Relaxed structures from a DFT study of C on P's site at the In core of the 30° Shockley partial in InP (F-43m)

They can include metastable forms and reference structures, such as a clean host or a free molecule. Learned potentials proposed many of the starting structures, and made any amorphous part.

The defect in the dipole's cell (CIn288P287, charge +2, net moment 1 μB), relaxed in r2SCAN:
576
Lattice="22.3452 -20.4671 0.9988 21.172 20.4671 -0.9253 0 0 16.707" pbc="T T T"
P 13.005 9.787 -0.401
P 27.516 9.782 -0.254
In 15.431 10.637 -0.283
In 29.915 10.637 -0.345
P 15.458 13.208 -0.274
P 17.897 6.392 -0.223
P 25.149 6.377 -0.185
In 20.315 7.23 -0.185
In 27.55 7.232 -0.247
P 20.285 9.786 -0.209
In 22.699 10.63 -0.202
P 22.699 13.187 -0.171
In 17.888 14.044 -0.188
In 25.106 14.036 -0.202
P 22.817 2.97 -0.093
In 17.972 3.839 -0.147
In 25.216 3.825 -0.11
P 17.954 16.607 -0.108
P 25.127 16.591 -0.124
In 20.383 17.474 -0.076
In 15.863 0.444 0.041
In 22.953 0.418 0.042
P 13.525 -0.477 0.142
In 20.707 -2.98 0.177
In 13.55 -3.032 0.293
In 27.995 -2.991 0.263
P 30.524 -7.236 0.403
P 32.973 -3.756 0.404
In 11.178 -6.563 0.48
In 32.942 -6.349 0.498
P 11.228 -4.048 0.492
P 8.741 -7.289 0.616
In 6.346 -3.01 0.733
In 35.415 -2.959 0.825
P 6.386 -0.446 0.866
In 4.052 0.468 0.98
P 42.919 -0.431 1.069
In 40.525 0.44 1.116
P 35.628 -0.405 1.195
P 4.4 3.002 1.236
In 6.855 3.829 1.302
P 6.917 6.386 1.421
In 35.939 3.912 1.494
P 35.97 6.455 1.538
P 9.972 -0.636 1.63
P 33.517 3.165 1.636
In 9.356 7.197 1.62
P 11.892 2.922 1.72
In 31.161 7.264 1.68
P 31.141 9.812 1.721
In 11.792 10.657 1.67
In 14.304 3.825 1.85
P 14.245 6.383 1.768
P 28.77 6.397 1.836
P 16.651 9.793 1.816
In 26.313 10.63 1.843
In 28.849 3.848 1.882
P 21.529 6.38 1.912
In 16.669 7.231 1.853
In 23.939 7.227 1.904
P 23.905 9.782 1.885
In 19.074 10.634 1.877
P 19.089 13.195 1.904
P 26.306 13.185 1.873
In 21.507 14.046 1.925
P 19.19 2.98 1.964
P 26.454 2.977 1.972
In 21.601 3.826 1.986
P 21.56 16.605 2.008
In 23.975 17.47 1.989
P 24.182 -0.439 2.137
P 31.306 -0.447 2.106
In 12.243 0.41 2.144
In 19.358 0.431 2.146
In 26.569 0.428 2.12
In 33.538 0.703 2.128
In 21.916 -16.616 2.225
P 16.957 -0.422 2.191
P 19.494 -17.473 2.252
P 21.997 -14.059 2.323
In 24.417 -13.212 2.335
In 21.996 -6.389 2.343
P 21.933 -3.833 2.271
In 17.106 -2.976 2.301
In 24.343 -2.992 2.285
In 17.202 -13.177 2.385
P 24.441 -10.652 2.371
P 17.203 -10.627 2.419
In 19.613 -9.785 2.371
In 26.862 -9.812 2.42
P 19.586 -7.231 2.357
P 26.855 -7.249 2.393
In 14.755 -6.398 2.444
P 14.712 -3.842 2.407
P 29.237 -3.841 2.38
In 31.656 -2.982 2.436
In 29.276 -6.407 2.472
In 9.961 -3.101 2.474
P 31.724 -10.692 2.567
In 12.375 -9.808 2.561
P 12.358 -7.262 2.606
P 34.161 -7.229 2.609
In 7.536 -6.44 2.714
In 36.597 -6.415 2.813
P 7.559 -3.888 2.772
In 7.816 0.427 2.8
P 36.659 -3.847 2.89
In 39.107 -3.013 2.991
P 2.957 -0.437 3.085
In 0.569 0.44 3.13
P 39.352 -0.458 3.199
In 36.993 0.427 3.254
P 8.129 2.927 3.376
P 37.105 2.985 3.543
In 34.784 7.287 3.645
In 10.589 3.72 3.747
P 10.581 6.305 3.731
In 32.352 4.002 3.768
P 32.356 6.518 3.79
In 12.999 7.205 3.839
P 13.004 9.782 3.778
In 29.935 10.646 3.824
In 27.56 7.242 3.928
P 27.53 9.794 3.921
In 15.43 10.628 3.898
P 15.456 13.196 3.913
P 15.531 2.973 3.976
P 30.027 2.987 3.988
In 17.958 3.822 4.037
P 17.889 6.381 3.956
P 25.16 6.382 3.99
In 20.309 7.226 3.994
P 20.286 9.786 3.969
In 22.701 10.636 3.976
P 22.712 13.197 4.006
In 17.883 14.036 3.996
In 25.124 14.053 3.975
P 22.834 2.975 4.08
In 25.235 3.829 4.055
P 17.944 16.598 4.084
P 25.184 16.615 4.053
In 20.368 17.462 4.108
P 27.746 -0.455 4.24
P 20.596 -0.431 4.224
In 15.667 0.428 4.241
In 22.989 0.425 4.22
In 30.106 0.431 4.194
P 23.112 -17.471 4.312
In 25.54 -16.614 4.328
In 18.334 -16.606 4.368
P 25.621 -14.058 4.428
In 20.802 -13.198 4.419
P 23.209 -7.24 4.439
In 18.382 -6.386 4.449
P 18.324 -3.833 4.383
P 25.567 -3.847 4.392
In 20.725 -2.983 4.355
In 27.981 -3.004 4.441
P 13.226 -0.432 4.369
P 18.391 -14.051 4.459
In 28.048 -13.217 4.5
P 28.085 -10.653 4.52
P 20.813 -10.641 4.458
In 16.006 -9.786 4.519
In 23.228 -9.798 4.456
P 15.979 -7.238 4.516
In 25.626 -6.405 4.47
In 13.478 -2.983 4.474
P 13.605 -10.644 4.615
In 30.513 -9.813 4.635
P 30.526 -7.235 4.578
P 32.981 -3.757 4.568
In 11.115 -6.354 4.667
In 32.946 -6.351 4.672
P 11.059 -3.764 4.685
P 8.739 -7.267 4.791
In 6.432 -3.003 4.904
In 35.441 -3.005 4.978
P 6.722 -0.441 4.993
In 4.276 0.427 5.127
P 35.788 -0.463 5.347
P 42.878 -0.444 5.266
In 40.503 0.441 5.323
In 33.556 0.687 5.31
P 4.43 2.981 5.403
In 6.874 3.811 5.46
In 35.969 3.93 5.645
P 6.926 6.375 5.584
P 35.982 6.465 5.725
In 9.359 7.196 5.789
In 11.792 10.657 5.846
P 11.841 2.887 5.927
P 33.562 3.148 5.85
In 31.146 7.297 5.903
P 31.137 9.835 5.913
In 14.275 3.794 6.038
P 14.231 6.36 5.95
P 28.765 6.399 6.018
In 16.657 7.218 6.031
P 16.647 9.783 5.998
In 26.314 10.623 6.018
P 19.202 2.981 6.137
In 28.814 3.851 6.065
P 21.533 6.38 6.087
In 23.943 7.224 6.078
P 23.906 9.778 6.061
In 19.07 10.628 6.055
P 19.09 13.19 6.084
P 26.3 13.176 6.054
In 21.508 14.045 6.1
P 26.433 2.972 6.16
In 21.614 3.826 6.159
P 21.565 16.605 6.183
In 23.979 17.478 6.151
P 16.977 -0.43 6.289
P 24.178 -0.44 6.334
P 31.458 -0.395 6.268
In 19.372 0.431 6.284
In 26.566 0.423 6.322
P 19.511 -17.473 6.449
In 21.926 -16.609 6.413
P 21.998 -14.053 6.503
In 24.414 -13.199 6.515
P 24.444 -10.641 6.548
P 19.585 -7.229 6.543
In 21.997 -6.389 6.525
P 14.713 -3.85 6.534
P 21.932 -3.833 6.458
P 29.257 -3.826 6.549
In 17.106 -2.982 6.458
In 24.342 -2.993 6.467
In 17.218 -13.172 6.561
P 17.206 -10.623 6.604
In 19.616 -9.783 6.553
In 26.866 -9.803 6.6
P 26.863 -7.24 6.569
In 14.761 -6.403 6.602
In 29.285 -6.396 6.646
In 31.675 -2.948 6.593
In 12.105 0.402 6.565
P 31.725 -10.693 6.741
In 12.379 -9.814 6.695
P 12.362 -7.269 6.694
P 34.159 -7.229 6.787
In 7.533 -6.462 6.904
In 9.926 -3.101 6.914
In 36.595 -6.418 6.997
P 7.529 -3.913 6.993
P 36.651 -3.848 7.079
In 39.095 -3.005 7.177
P 2.984 -0.426 7.183
In 7.676 0.444 7.225
In 0.589 0.44 7.267
P 39.306 -0.445 7.402
In 36.949 0.486 7.46
P 8.085 2.963 7.577
P 9.929 -0.628 7.739
P 37.099 3.021 7.725
In 34.779 7.307 7.83
In 10.558 3.741 7.943
P 10.573 6.321 7.91
In 32.361 3.934 7.99
P 32.373 6.467 7.972
In 12.995 7.211 8.016
P 13.004 9.787 7.954
In 29.92 10.626 8.023
P 15.56 2.978 8.148
P 17.897 6.392 8.131
In 27.552 7.229 8.115
P 20.285 9.786 8.146
P 27.518 9.779 8.103
In 15.431 10.634 8.078
P 15.457 13.204 8.098
P 30.016 3.008 8.171
In 17.973 3.839 8.206
In 25.23 3.824 8.249
P 25.151 6.376 8.172
In 20.316 7.23 8.168
In 22.699 10.63 8.152
P 22.699 13.186 8.184
In 17.886 14.044 8.173
In 25.106 14.035 8.151
P 25.127 16.59 8.231
In 30.188 0.473 8.331
P 22.828 2.971 8.264
P 17.949 16.609 8.262
In 20.38 17.474 8.285
P 20.553 -0.425 8.408
P 27.822 -0.444 8.407
In 15.862 0.444 8.395
In 22.958 0.42 8.405
P 23.121 -17.472 8.494
In 25.551 -16.616 8.494
In 20.708 -2.978 8.533
P 13.524 -0.478 8.496
In 18.343 -16.601 8.557
P 25.625 -14.059 8.596
P 18.393 -14.047 8.64
In 20.805 -13.196 8.601
P 20.819 -10.64 8.636
In 23.233 -9.794 8.636
P 23.218 -7.237 8.617
In 18.368 -6.38 8.628
In 25.634 -6.398 8.647
P 18.302 -3.825 8.563
P 25.582 -3.838 8.568
In 13.55 -3.033 8.647
In 27.999 -2.998 8.612
In 28.055 -13.228 8.668
P 28.086 -10.661 8.695
In 15.992 -9.78 8.698
P 15.959 -7.227 8.697
P 32.964 -3.758 8.741
P 13.579 -10.613 8.793
In 30.512 -9.817 8.812
P 30.523 -7.238 8.755
In 11.178 -6.565 8.835
In 32.941 -6.354 8.848
P 11.227 -4.05 8.846
P 8.744 -7.298 8.975
In 6.347 -3.011 9.086
In 35.413 -3.007 9.158
P 6.386 -0.447 9.221
In 4.053 0.467 9.339
P 42.915 -0.431 9.438
P 35.708 -0.445 9.514
In 40.522 0.442 9.5
P 4.4 3.002 9.592
In 6.855 3.83 9.656
In 35.97 3.926 9.846
P 6.917 6.387 9.775
P 35.973 6.463 9.903
P 9.972 -0.636 9.983
In 33.556 0.698 9.976
In 9.357 7.198 9.974
In 11.792 10.66 10.024
P 11.892 2.922 10.072
P 33.55 3.173 10.127
P 14.245 6.384 10.122
In 31.169 7.25 10.097
P 31.145 9.8 10.096
In 14.304 3.825 10.202
P 28.771 6.398 10.201
In 16.668 7.231 10.208
P 16.652 9.793 10.175
P 23.906 9.782 10.238
In 19.074 10.634 10.232
In 26.313 10.629 10.197
P 26.306 13.184 10.226
P 19.191 2.98 10.317
P 26.457 2.975 10.343
In 21.602 3.826 10.338
In 28.846 3.853 10.286
P 21.529 6.38 10.265
In 23.939 7.227 10.259
P 19.09 13.195 10.261
In 21.507 14.046 10.28
In 23.975 17.47 10.344
P 21.56 16.605 10.366
P 16.955 -0.423 10.545
P 24.205 -0.436 10.493
P 31.393 -0.424 10.488
In 12.243 0.41 10.498
In 19.356 0.431 10.5
In 26.6 0.426 10.482
P 19.495 -17.471 10.648
In 21.918 -16.614 10.596
P 21.939 -3.83 10.625
In 24.35 -2.989 10.641
P 21.998 -14.058 10.683
In 17.209 -13.173 10.74
In 24.418 -13.209 10.691
P 24.443 -10.649 10.726
In 19.615 -9.783 10.726
P 19.588 -7.229 10.712
P 26.86 -7.243 10.747
In 21.999 -6.386 10.697
P 29.249 -3.83 10.731
In 17.105 -2.976 10.656
P 17.205 -10.625 10.773
In 26.865 -9.808 10.775
In 14.754 -6.4 10.8
In 29.282 -6.401 10.824
P 14.712 -3.844 10.762
In 9.962 -3.101 10.828
In 31.673 -2.984 10.787
P 31.724 -10.69 10.922
In 12.376 -9.813 10.917
P 12.358 -7.266 10.96
P 34.157 -7.225 10.965
In 7.536 -6.44 11.067
P 7.559 -3.888 11.125
In 36.588 -6.399 11.178
In 7.819 0.428 11.152
P 36.631 -3.823 11.266
In 39.081 -3 11.349
P 2.954 -0.437 11.443
In 0.566 0.439 11.494
P 39.278 -0.438 11.563
In 36.929 0.511 11.649
P 8.132 2.928 11.729
P 37.035 3.041 11.963
In 34.773 7.28 12.024
In 10.591 3.722 12.1
P 10.583 6.307 12.085
P 13.005 9.785 12.131
P 32.38 6.422 12.173
In 13 7.208 12.192
In 29.931 10.653 12.184
P 15.53 2.973 12.328
P 17.889 6.379 12.309
P 25.157 6.383 12.346
In 20.308 7.226 12.346
In 27.558 7.243 12.294
P 20.287 9.785 12.322
P 27.528 9.795 12.277
In 15.428 10.637 12.254
In 22.701 10.636 12.329
P 15.452 13.208 12.271
In 17.88 14.045 12.349
In 25.125 14.053 12.327
P 22.827 2.973 12.434
P 30.063 3.016 12.381
In 17.956 3.821 12.388
In 25.225 3.83 12.415
In 32.47 3.882 12.431
P 22.714 13.196 12.359
P 17.934 16.608 12.435
P 25.187 16.615 12.405
In 20.361 17.466 12.461
P 20.597 -0.433 12.575
P 27.804 -0.446 12.595
In 15.665 0.428 12.595
In 22.99 0.424 12.568
In 30.16 0.484 12.575
P 23.117 -17.472 12.676
In 25.543 -16.613 12.686
P 18.324 -3.836 12.737
P 25.581 -3.838 12.747
In 20.725 -2.985 12.708
P 13.225 -0.433 12.723
In 18.288 -16.602 12.751
P 25.622 -14.056 12.784
P 18.382 -14.049 12.819
In 20.795 -13.198 12.777
P 20.812 -10.641 12.813
In 23.228 -9.795 12.811
P 23.213 -7.236 12.793
In 18.38 -6.39 12.803
In 25.631 -6.399 12.825
In 13.477 -2.983 12.828
In 27.998 -2.998 12.799
In 28.048 -13.215 12.855
P 28.085 -10.65 12.875
In 16.003 -9.794 12.876
P 15.978 -7.244 12.87
P 30.523 -7.232 12.934
P 32.963 -3.757 12.93
P 13.602 -10.651 12.97
In 30.512 -9.811 12.99
In 11.115 -6.354 13.02
In 32.942 -6.351 13.03
P 11.059 -3.764 13.038
P 8.737 -7.262 13.146
In 6.433 -3.001 13.255
In 35.39 -2.939 13.342
P 6.726 -0.44 13.345
In 4.28 0.427 13.479
P 42.849 -0.439 13.619
P 35.602 -0.362 13.684
In 40.466 0.444 13.678
P 4.437 2.981 13.757
In 6.879 3.813 13.813
P 6.929 6.377 13.937
In 35.664 3.866 14.056
P 35.948 6.414 14.091
In 9.361 7.199 14.143
In 33.538 1.019 14.209
C 33.566 3.166 14.221
In 11.793 10.662 14.2
P 11.842 2.887 14.28
P 14.231 6.36 14.303
In 31.166 7.289 14.253
P 16.648 9.783 14.347
P 31.138 9.829 14.262
In 14.275 3.795 14.391
In 28.805 3.846 14.449
P 21.529 6.379 14.439
P 28.772 6.399 14.372
In 16.658 7.218 14.383
In 23.938 7.225 14.432
P 23.904 9.779 14.414
In 19.071 10.629 14.406
In 26.311 10.626 14.371
P 19.091 13.191 14.431
P 26.299 13.178 14.408
P 19.196 2.979 14.489
P 26.424 2.97 14.514
In 21.606 3.826 14.511
In 21.509 14.046 14.451
P 21.567 16.606 14.529
In 23.98 17.478 14.501
P 16.975 -0.432 14.641
In 19.37 0.43 14.633
P 24.181 -0.442 14.678
P 31.468 -0.363 14.667
In 26.57 0.422 14.663
P 19.496 -17.473 14.808
In 21.914 -16.608 14.768
P 21.932 -3.837 14.81
In 17.105 -2.983 14.811
In 24.343 -2.995 14.82
P 21.994 -14.053 14.858
In 17.18 -13.205 14.92
In 24.412 -13.197 14.869
P 24.445 -10.639 14.902
In 19.602 -9.795 14.907
P 19.581 -7.238 14.896
P 26.869 -7.232 14.925
In 21.993 -6.394 14.878
P 14.713 -3.852 14.887
P 29.272 -3.806 14.912
In 12.105 0.403 14.919
P 17.193 -10.647 14.959
In 12.377 -9.814 15.049
In 26.867 -9.798 14.954
P 12.361 -7.269 15.047
In 14.76 -6.405 14.956
In 29.291 -6.382 15.004
In 31.697 -2.933 14.974
P 31.726 -10.69 15.095
P 34.159 -7.224 15.142
In 7.53 -6.454 15.255
In 36.585 -6.385 15.346
P 7.529 -3.907 15.346
In 9.927 -3.1 15.268
P 36.625 -3.807 15.428
In 39.078 -2.994 15.527
P 2.984 -0.425 15.531
In 0.589 0.44 15.608
In 7.678 0.445 15.578
P 39.246 -0.433 15.751
In 36.876 0.491 15.827
P 8.087 2.964 15.93
P 9.931 -0.627 16.093
P 37.032 3.03 16.053
In 32.501 3.856 16.058
In 34.76 7.312 16.174
In 10.559 3.741 16.296
P 10.574 6.321 16.263
P 32.382 6.412 16.3
In 12.996 7.211 16.369
P 15.559 2.978 16.502
P 30.091 3.033 16.499
In 30.148 0.501 16.689
P 23.126 -17.473 16.838
In 25.554 -16.615 16.843
P 20.55 -0.428 16.757
P 27.794 -0.44 16.76
In 18.281 -16.604 16.891
P 25.626 -14.058 16.948
P 18.3 -3.827 16.915
P 25.581 -3.839 16.922
P 18.382 -14.053 16.993
In 20.794 -13.201 16.953
In 28.056 -13.227 17.021
P 28.087 -10.66 17.048
P 20.814 -10.644 16.989
In 15.989 -9.783 17.05
In 23.229 -9.797 16.989
P 15.959 -7.229 17.05
P 23.215 -7.239 16.97
In 18.367 -6.383 16.981
In 25.632 -6.398 17
P 13.577 -10.609 17.149
In 30.513 -9.815 17.164
